Within HSE06, a N substitutional on O neighboring an Al substitutional on Hf in HfZrO4 (Pc) (polar orthorhombic phase, Hf and Zr in alternate (001) planes, charge +1, spin 1/2, on the O site with 2 Hf and 1 Zr at a mean 2.11 Å, about C1 symmetry, nucleus: Al with 4 O at 1.81 to 2.00 Å and 1 N at 1.93 Å, part of the defect, 1.93 Å from the atom with the most spin) (remark: the isotropic part lacks core polarization) is found to have a smallest-magnitude principal component of A(²⁷Al) of -32.0 MHz, a ²⁷Al principal hyperfine constant Aii (middle in magnitude) of -33.6 MHz and a largest-magnitude principal component of A(²⁷Al) of -34.6 MHz. Within harmonic transition-state theory on rev-vdW-DF2, the reaction Cu(hfac)(cod)* → Cu(cod)* + hfac* on Al-terminated θ-CuAl2(001) precovered with 15.9 Al per nm² (1.83 nm² cell, cod: 1,5-cyclooctadiene, hfac: hexafluoroacetylacetonate) (remark: this method missed its lab check on clean surfaces' barriers; the saddle has no imaginary mode on a rigid slab; may be too fast, as any rise to the separated fragments isn't counted) is found to have a log10 of the fraction of gas-phase collisions with the surface that lead to reaction at 300 °C of 0.0.